With PBEsol, we obtain for MnAg5 (space group Cmmm, No. 65) a bulk modulus of 117 GPa.

Calculations on Mn3Sn2 (space group Pnma, No. 62) with PBEsol yield a volume of 15.8 Å³/atom.

Calculations on MgLa3Ru (space group Pm-3m, No. 221) with HSE06 yield a density of states within about 0.2 eV of the Fermi level of 0.598 states/eV per atom.

With AM05, we obtain for LaY5Bi6 (space group C2/m) a calculated band gap of 0.00 eV.